DFT results

| Formula | Symmetry | System | measured | Functional | Remark | Result |
|---|---|---|---|---|---|---|
| PAsO4 | No. 62 | two-dimensional structure, 1L | - | r²SCAN+D3(BJ) | doubtful | hole conductivity effective mass (directional harmonic mean) 4.772 m₀ |
| Mg2Cu3Zn | No. 166 | neutral point defect V_Cu, 24-atom cell, μ_i = μ_i(pure element) | - | PBE | - | defect formation enthalpy ΔH_f 1.01 eV |
| PtPdSi2 | No. 26 | (010) slab, film 18.2 angstroms in thickness | - | vdW-DF-cx | doubtful: it includes the strain energy of another functional's geometry | specific surface energy 2.38 J m-2 |
| thortveitite-type indium digermanate | No. 12 | (110) slab, film 10.6 angstroms in thickness | bulk In2Ge2O7 (C2/m): band gap 4.43 eV | PBEsol | - | calculated smallest direct gap 1.508 eV |
| K3RbF2Cl2 | No. 6 | - | - | PBE | - | average distance between each Rb atom and its closest neighbour 3.005 angstrom; average distance between each K atom and its closest neighbour 2.597 angstrom |
| disilver sulfide (Ag2S) | No. 96 | (100) slab, film 8.9 angstroms in thickness | Ag2S (P21/c): electron affinity 3.66 eV | PBEsol | - | electron affinity χ 4.48 eV |
| α-ditantalum carbide | - | (10-10) slab, film 10.7 angstroms in thickness | - | SevenNet-0 (machine-learned potential) | - | specific surface energy 3.13 J m-2 |
| manganese selenophosphate (MnPSe3) | No. 148 | two-dimensional structure, number of layers: 2 | - | rev-vdW-DF2 | not the ground state | D(E) averaged from about 0.2 eV below to about 0.2 eV above E_F 0.418 states/eV per atom; spin polarization near the Fermi level 51.09 %; maximum local spin moment 4.026 μB |
| B1 indium mononitride | - | (001) slab, film 4.7 angstroms in thickness | - | LDA (VWN) | doubtful: it includes the strain energy of another functional's geometry | specific surface energy 1.09 J m-2 |
| GaNbC2 | P63mc | neutral Nb interstitial, 32-atom cell, from the pure elements | - | r2SCAN | doubtful: it includes the strain energy of another functional's geometry | defect formation enthalpy ΔH_f 1.06 eV |
| In4Te2SeS | Pm | sheet, 2 layers | - | vdW-DF | doubtful | electron affinity χ 4.12 eV |
| NiAs-type nickel monotelluride | - | (11-20) slab, film 7.9 angstroms in thickness | - | PBE | - | workfunction 4.45 eV |
| Sb4Se3Te3 | No. 1 | neutral point defect O_i, simulation box of 30 atoms | undoped Sb2Se1.5Te1.5 (alloy): optical gap 0.09 eV (optical properties) | HSE06@PBE | - | calculated largest eigenvalue gap in the neighborhood of the Fermi level 0.801 eV; calculated energy gap between occupied and unoccupied states 0.801 eV |
| magnesium metavanadate (MgV2O6) | No. 12 | (010) slab, film 6.9 angstroms in thickness | - | PBE+U | doubtful: it includes the strain energy of another functional's geometry | specific surface energy 0.53 J m-2 |
| Ba3HfNb2O9 | No. 123 | neutral point defect V_Ba (site 2 of 2), 30-atom cell, μ_i = μ_i(pure element) | - | SCAN | doubtful: it includes the strain energy of another functional's geometry | defect formation enthalpy ΔH_f 3.48 eV |
| PbSnTe2 | P4/mmm | (110) surface, 6.4 Å film | - | PBEsol | - | ionization potential 4.14 eV |
| AgInCr4Se8 | No. 216 | - | - | LDA | doubtful | D(E) averaged from about 0.4 eV below to about 0.4 eV above E_F 0.141 states/eV per atom; spin polarization near the Fermi level 59.61 % |
| Sb4Se3SI4 | No. 6 | - | - | LDA | doubtful: it includes the strain energy of another functional's geometry | alloy formation enthalpy from the Pnma parent compounds SbSeI and SbSI 1.996 meV/atom |
| NaCl-type erbium monophosphide | - | (001) slab, film 5.6 angstroms in thickness | - | r2SCAN | not the ground state | workfunction 4.04 eV |
| CdSnSb2 | I-42d | Au substituting for Cd, under +0.75% of biaxial strain in the (001) plane, 1 in 8 | - | PBE+D3(BJ) | doubtful: it includes the strain energy of another functional's geometry | substitution energy 0.33 eV |
| TiSiN2O | No. 9 | neutral point defect V_Ti, simulation box of 40 atoms | - | PBEsol | - | mean outward relaxation of the nearest neighbours around the defect 0.224 angstrom; largest atomic shift in the host crystal 0.788 angstrom |
| Bi2SSeTe | No. 160 | two-dimensional structure, number of layers: 2 | - | HSE06@PBE | doubtful | electron affinity χ 5.14 eV |
| Cu2MnSn | Cmcm | (001) surface, 4.3 Å film | - | WC | doubtful: it includes the strain energy of another functional's geometry | specific surface energy 1.33 J m-2 |
| MgB2TiO6 | No. 148 | - | - | RPBE | doubtful: it includes the strain energy of another functional's geometry | E_f -2.48 eV/atom |